- Ti4CuBi2(101) slab (I4/mcm), d_slab = 10.9 Å: optPBE-vdW workfunction 3.97 eV
- La5PtZn4(110) slab (P4/mmm), d_slab = 10.4 Å: r2SCAN workfunction 2.86 eV
- MgMnSi(100) slab (P4/nmm), d_slab = 3.8 Å: PBEsol+SOC workfunction 4.22 eV
- MgY2Se3, slab model of the (001) surface, thickness: approx. 9 Å, indexing: ordered cell: PBEsol+U workfunction 2.40 eV
- YAgSi(100) slab (Pnma), d_slab = 14.1 Å: WC workfunction 2.33 eV
- HfNiSi3 (Cmmm), (100) surface, 7.7 Å film: vdW-DF2 workfunction 4.79 eV
- SrIrCuO5 (C2/c), (010) surface, 9.4 Å film: r2SCAN workfunction 5.06 eV
- Pt3Sn(0001) slab (P6_3/mmc), d_slab = 4.6 Å: TASK workfunction 4.86 eV